Calculated properties

Compound & Symmetry & System & Theory & Energy per atom referenced to the Cm structure [meV atom⁻¹] \\
\hline
moissanite-6H (silicon carbide) & - & started as P63mc & Tersoff (force field) & -469.1 \\
zinc-blende Si0.5Ge0.5 & F-43m, #216 & - & SCAN & 14.15 \\